Simulation summary

B and Y co-doped wurtzite AlN (16.7% and 16.7% of cation sites, respectively), stress-free, one quasi-random Al32B8Y8N48 cell by r2SCAN+rVV10 → Al effective coordination number 3.9, average bond distance of Al to its bonded neighbors 1.897 Å, B effective coordination number 3.0, average bond distance of B to its bonded neighbors 1.517 Å, Y effective coordination number 4.3, average bond distance of Y to its bonded neighbors 2.239 Å
Zn and Hf co-doped wurtzite AlN (8.33% and 8.33% of cation sites, respectively), (0001) film at -3% biaxial strain, one quasi-random Al40Zn4Hf4N48 cell by r2SCAN+rVV10 → Al effective coordination number 4.0, average bond distance of Al to its bonded neighbors 1.867 Å, Zn effective coordination number 4.0, average bond distance of Zn to its bonded neighbors 2.002 Å, Hf effective coordination number 4.0, average bond distance of Hf to its bonded neighbors 2.012 Å
wurtzite Al0.67Sc0.33N with Ga on 8.33% of the cation sites, (0001) film at +1% biaxial strain, one quasi-random Al28Sc16Ga4N48 cell by r2SCAN+rVV10 → Al effective coordination number 4.0, average bond distance of Al to its bonded neighbors 1.913 Å, Sc effective coordination number 4.0, average bond distance of Sc to its bonded neighbors 2.084 Å, Ga effective coordination number 4.0, average bond distance of Ga to its bonded neighbors 1.966 Å
layered hexagonal (held flat) Al0.75Sc0.25N with Mg on 2.08% of the cation sites and O on 2.08% of the anion sites, stress-free, one quasi-random Al35Sc12MgN47O cell by r2SCAN+rVV10 → Al effective coordination number 4.6, average bond distance of Al to its bonded neighbors 1.968 Å, Sc effective coordination number 4.9, average bond distance of Sc to its bonded neighbors 2.100 Å, Mg effective coordination number 4.7, average bond distance of Mg to its bonded neighbors 2.062 Å
polar orthorhombic (Pca21) ZrO2 with Al on 6.25% of the cation sites, Ge on 3.12% of the cation sites and compensating vacancies on 1.56% of the O sites, stress-free, one quasi-random Zr29Al2GeO63 cell by r2SCAN+rVV10 (remark: the polar phase is strongly distorted) → Al effective coordination number 4.9, average bond distance of Al to its bonded neighbors 1.892 Å, Zr effective coordination number 6.4, average bond distance of Zr to its bonded neighbors 2.133 Å, Ge effective coordination number 5.7, average bond distance of Ge to its bonded neighbors 1.896 Å
zinc blende Al0.67Sc0.33N with Ca on 4.17% of the cation sites and O on 4.17% of the anion sites, stress-free, one quasi-random Al30Sc16Ca2N46O2 cell by r2SCAN+rVV10 → Al effective coordination number 4.0, average bond distance of Al to its bonded neighbors 1.912 Å, Sc effective coordination number 4.0, average bond distance of Sc to its bonded neighbors 2.072 Å, Ca effective coordination number 4.0, average bond distance of Ca to its bonded neighbors 2.232 Å
tetragonal (P42/nmc) ZrO2 with Al on 6.25% of the cation sites and Ta on 6.25% of the cation sites, clamped to the polar phase's (001) plane at 0% biaxial strain, in its own lowest orientation, one quasi-random Zr28Al2Ta2O64 cell by r2SCAN+rVV10 (remark: the tetragonal cell is distorted, and is tetragonal only on average) → Al effective coordination number 4.0, average bond distance of Al to its bonded neighbors 1.807 Å, Zr effective coordination number 6.3, average bond distance of Zr to its bonded neighbors 2.131 Å, Ta effective coordination number 6.0, average bond distance of Ta to its bonded neighbors 2.006 Å
cubic zinc-blende AlN with 4.17% of the cations substituted by Zn and 4.17% by Si, stress-free, one quasi-random Al44Zn2Si2N48 cell by r2SCAN+rVV10 → Al effective coordination number 4.0, average bond distance of Al to its bonded neighbors 1.888 Å, Si effective coordination number 4.0, average bond distance of Si to its bonded neighbors 1.773 Å, Zn effective coordination number 4.0, average bond distance of Zn to its bonded neighbors 2.009 Å
antipolar orthorhombic (Pbca) Hf0.5Zr0.5O2 with Al on 3.12% of the cation sites and F on 1.56% of the anion sites, stress-free, one quasi-random Zr16Hf15AlO63F cell by r2SCAN+rVV10 → Al effective coordination number 4.8, average bond distance of Al to its bonded neighbors 1.933 Å, Hf effective coordination number 6.8, average bond distance of Hf to its bonded neighbors 2.135 Å, Zr effective coordination number 6.8, average bond distance of Zr to its bonded neighbors 2.145 Å
aluminum- and scandium-doped Pca2_1 ZrO2 with the two dopants on 6.25% and 6.25% of the cation sites respectively and 3.12% of the O sites vacant for charge compensation, stress-free, one quasi-random Zr28Al2Sc2O62 cell by r2SCAN+rVV10 (remark: a more distorted form of the stress-free polar phase is lower) → Al effective coordination number 4.8, average bond distance of Al to its bonded neighbors 1.882 Å, Zr effective coordination number 6.4, average bond distance of Zr to its bonded neighbors 2.133 Å, Sc effective coordination number 6.4, average bond distance of Sc to its bonded neighbors 2.137 Å
wurtzite Al0.67Sc0.33N with 16.7% Ga on the cation sublattice, (0001) film at -3% biaxial strain, one quasi-random Al24Sc16Ga8N48 cell by r2SCAN+rVV10 → Al effective coordination number 4.0, average bond distance of Al to its bonded neighbors 1.884 Å, Sc effective coordination number 4.0, average bond distance of Sc to its bonded neighbors 2.050 Å, Ga effective coordination number 4.0, average bond distance of Ga to its bonded neighbors 1.941 Å
Ga-doped layered hexagonal AlN (8.33% of cation sites, layers held flat), stress-free, one quasi-random Al44Ga4N48 cell by r2SCAN+rVV10 → Al effective coordination number 4.6, average bond distance of Al to its bonded neighbors 1.945 Å, Ga effective coordination number 4.6, average bond distance of Ga to its bonded neighbors 1.986 Å, N effective coordination number 4.6, average bond distance of N to its bonded neighbors 1.948 Å
Al-doped, O-deficient tetragonal Hf0.5Zr0.5O2 (P42/nmc) with Al on 6.25% of cation sites and compensating vacancies on 1.56% of O sites, clamped to the polar phase's (111) plane at +2% biaxial strain, in its own lowest orientation, one quasi-random Hf15Zr15Al2O63 cell by r2SCAN+rVV10 (remark: the tetragonal cell is distorted, and is tetragonal only on average) → Al effective coordination number 4.3, average bond distance of Al to its bonded neighbors 1.845 Å, Hf effective coordination number 6.0, average bond distance of Hf to its bonded neighbors 2.101 Å, Zr effective coordination number 6.7, average bond distance of Zr to its bonded neighbors 2.157 Å
B-doped layered hexagonal AlN (8.33% of cation sites, layers held flat), clamped to the wurtzite phase's (0001) plane at +2% biaxial strain, one quasi-random Al44B4N48 cell by r2SCAN+rVV10 → Al effective coordination number 3.8, average bond distance of Al to its bonded neighbors 1.865 Å, B effective coordination number 3.0, average bond distance of B to its bonded neighbors 1.516 Å, N effective coordination number 3.2, average bond distance of N to its bonded neighbors 1.788 Å
O-deficient, Al-doped monoclinic Hf0.5Zr0.5O2 (P21/c), 12.5% of cation sites holding Al and 3.12% of O sites empty for charge neutrality, clamped to the polar phase's (001) plane at -2% biaxial strain, in its own lowest orientation, one quasi-random Hf14Zr14Al4O62 cell by r2SCAN+rVV10 → Al effective coordination number 5.5, average bond distance of Al to its bonded neighbors 1.908 Å, Hf effective coordination number 6.4, average bond distance of Hf to its bonded neighbors 2.097 Å, Zr effective coordination number 6.4, average bond distance of Zr to its bonded neighbors 2.116 Å
wurtzite AlN with 33.3% Gd on the cation sublattice, (0001) film at -1% biaxial strain, one quasi-random Al32Gd16N48 cell by r2SCAN+rVV10 → Al effective coordination number 3.9, average bond distance of Al to its bonded neighbors 1.917 Å, Gd effective coordination number 4.0, average bond distance of Gd to its bonded neighbors 2.251 Å, N effective coordination number 3.3, average bond distance of N to its bonded neighbors 1.958 Å
layered hexagonal (held flat) AlN with Zn on 8.33% of the cation sites and Hf on 8.33% of the cation sites, stress-free, one quasi-random Al40Zn4Hf4N48 cell by r2SCAN+rVV10 → Al effective coordination number 4.5, average bond distance of Al to its bonded neighbors 1.948 Å, Zn effective coordination number 4.7, average bond distance of Zn to its bonded neighbors 2.075 Å, Hf effective coordination number 4.8, average bond distance of Hf to its bonded neighbors 2.070 Å
rutile TiO2 with 2 Al for Ti and 2 interstitial Li in 8 formula units, lowest arrangement found, stress-free, space group C2 by r2SCAN+rVV10 (remark: not checked against measurements) → effective coordination number (ECoN) of Al 5.5, Δr_max(Al) from the ideal site 0.17 Å, Δr_max(O) from the ideal site 0.15 Å, average length of the bonds to lithium 1.911 Å, minimum first-shell bond length R_min of Li 1.835 Å, effective coordination number (ECoN) of Li 4.6
wurtzite-type AlN containing Hf at 6.25% of cation sites and charge-balancing cation vacancies at 2.08% of cation sites, (0001) film at +1% biaxial strain, one quasi-random Al44Hf3N48 cell by r2SCAN+rVV10 → Al effective coordination number 4.0, average bond distance of Al to its bonded neighbors 1.901 Å, Hf effective coordination number 4.2, average bond distance of Hf to its bonded neighbors 2.055 Å, N effective coordination number 3.9, average bond distance of N to its bonded neighbors 1.907 Å
wurtzite-type AlN containing Si at 6.25% of cation sites and charge-balancing cation vacancies at 2.08% of cation sites, (0001) film at +3% biaxial strain, one quasi-random Al44Si3N48 cell by r2SCAN+rVV10 → Al effective coordination number 4.0, average bond distance of Al to its bonded neighbors 1.913 Å, Si effective coordination number 3.9, average bond distance of Si to its bonded neighbors 1.786 Å, N effective coordination number 3.9, average bond distance of N to its bonded neighbors 1.902 Å
layered hexagonal (held flat) AlN with Ca on 25% of the cation sites and Si on 25% of the cation sites, stress-free, one quasi-random Al24Ca12Si12N48 cell by r2SCAN+rVV10 → Al effective coordination number 4.0, average bond distance of Al to its bonded neighbors 1.928 Å, Ca effective coordination number 4.6, average bond distance of Ca to its bonded neighbors 2.290 Å, Si effective coordination number 3.7, average bond distance of Si to its bonded neighbors 1.778 Å
Mg and Si co-doped wurtzite AlN (8.33% and 8.33% of cation sites, respectively), (0001) film at -3% biaxial strain, one quasi-random Al40Mg4Si4N48 cell by r2SCAN+rVV10 → Al effective coordination number 3.9, average bond distance of Al to its bonded neighbors 1.857 Å, Mg effective coordination number 4.0, average bond distance of Mg to its bonded neighbors 1.989 Å, Si effective coordination number 4.0, average bond distance of Si to its bonded neighbors 1.758 Å
Gd-doped layered hexagonal AlN (8.33% of cation sites, layers held flat), clamped to the wurtzite phase's (0001) plane at +2% biaxial strain, one quasi-random Al44Gd4N48 cell by r2SCAN+rVV10 → Al effective coordination number 3.8, average bond distance of Al to its bonded neighbors 1.877 Å, Gd effective coordination number 4.6, average bond distance of Gd to its bonded neighbors 2.197 Å, N effective coordination number 3.6, average bond distance of N to its bonded neighbors 1.882 Å
polar orthorhombic (Pca21) ZrO2 with Al on 6.25% of the cation sites and compensating vacancies on 1.56% of the O sites, clamped to the polar phase's (111) plane at -1% biaxial strain, in its own lowest orientation, one quasi-random Zr30Al2O63 cell by r2SCAN+rVV10 (remark: the best-oriented polar phase is strongly distorted) → Al effective coordination number 4.9, average bond distance of Al to its bonded neighbors 1.879 Å, Zr effective coordination number 6.5, average bond distance of Zr to its bonded neighbors 2.132 Å, O effective coordination number 3.2, average bond distance of O to its bonded neighbors 2.111 Å